First-principles data

When ordered CdS0.4Se0.4Te0.2 in I-4m2, tetragonal is calculated with WC (remark: doubtful: it includes the strain energy of another functional's geometry), the E_form is -0.53 eV per atom. We ran DFT (PBEsol) on Bi2FeAlO6 in R-3, rhombohedral (-2% equibiaxial strain in (0001)) and found that its magnetic moment is 0.50 μB per atom. When BaPbO2 in R-3m, rhombohedral is calculated with HSE06 hybrid DFT, the theoretical band gap is 0.00 eV. We ran DFT (PBE) on Ba2ZrPbO6 in P4/mmm and found that its C33 is 237.1 GPa and its C44 is 68.41 GPa. When NiAs-type nickel monoantimonide (+2% equibiaxial strain in (0001)) is calculated with r2SCAN meta-GGA, the electronic density of states near the Fermi level (within about 0.2 eV) is 0.530 states/eV per atom, the ⟨v_F⟩ is 5.906 10⁵ m/s, the elastic strain energy is 9.191 meV atom⁻¹ and the ⟨σ_∥⟩ (tension positive) is 4.027 GPa. When ScZr3Si4 in Imm2, orthorhombic is calculated with rVV10, the electronic density of states near the Fermi level (within about 0.2 eV) is 0.445 states/eV per atom. We ran DFT (PBEsol) on CuCoSe2 in P3m1, trigonal (remark: not the ground state) and found that its mean atomic volume is 19.5 Å³/atom. When zinc-blende magnesium selenide is calculated with WC, the mean atomic volume is 26.2 Å³/atom.